Computed values

r²SCAN+rVV10 predicts that polar orthorhombic (Pca21) HfO₂ with La on 6.25% of the cation sites and compensating vacancies on 1.56% of the O sites (Hf₃₀La₂O₆₃ SQS supercell, one configuration, matched to the polar phase's (111) plane at +3% biaxial strain, own lowest-energy orientation) has a V/N_cation of 34.94 Å^3 and a σ_in-plane, mean (+ tensile, − compressive) of 8.0 GPa.

r²SCAN+rVV10 gives polar orthorhombic Hf₀.₅Zr₀.₅O₂ (space group Pca2₁) (-1% biaxially strained (101) film, disorder represented by a single Hf₁₆Zr₁₆O₆₄ SQS, concerted polarization flip via Pbcm as the oxygens pass between cations from one side of their plane to the other) a volume per cation at the transition state of 32.57 Å^3 and a calculated bandgap (at the transition state) of 4.68 eV.

r²SCAN+rVV10 gives polar o-Hf₀.₅Zr₀.₅O₂ co-doped on the cation sublattice with Y (12.5%) and W (6.25%) (fully relaxed at zero stress, one Hf₁₃Zr₁₃Y₄W₂O₆₄ special quasirandom structure, uniform switching path that exchanges the polar and spacer layers) a volume per cation at the transition state of 34.49 Å^3 and a calculated bandgap (at the transition state) of 2.90 eV.

r²SCAN+rVV10 gives polar o-HfO₂ co-doped on the cation sublattice with Sr (3.12%) and Ta (6.25%) (fully relaxed, single Hf₂₉Ta₂SrO₆₄ SQS) a V/N_cation of 33.28 Å^3 and an average polar anion displacement relative to the fluorite structure of 0.288 Å.

r²SCAN+rVV10 gives Ca-Si co-doped h-BN-like GaN (16.7% Ca, 16.7% Si of cation sites), constrained to be planar (epitaxially strained to the (0001) plane of the wurtzite phase at -2% biaxial strain, single Ga₃₂Ca₈Si₈N₄₈ SQS) a V/N_cation of 25.08 Å^3, a c/a ratio of 1.821 and a σ_in-plane, mean (+ tensile, − compressive) of -5.0 GPa.

r²SCAN+rVV10 gives polar o-HfO₂ co-doped on the cation sublattice with Mg (6.25%) and W (6.25%) (fully relaxed, single Hf₂₈Mg₂W₂O₆₄ SQS) a V/N_cation of 32.83 Å^3 and an average polar anion displacement relative to the fluorite structure of 0.276 Å.

r²SCAN+rVV10 gives ZnO in the flat-layer P6_3/mmc-type hexagonal structure (planarity imposed), 16.7% of cation sites occupied by Ca (fully relaxed, single Zn₄₀Ca₈O₄₈ SQS) a V/N_cation of 23.86 Å^3 and a c/a ratio of 1.295.

r²SCAN+rVV10 predicts that the antipolar Pbca phase of ZrO₂ with Ca and Mo substituted on 6.25% and 6.25% of the cation sites, respectively (fully relaxed, single Zr₂₈Ca₂Mo₂O₆₄ SQS) has a V/N_cation of 33.71 Å^3.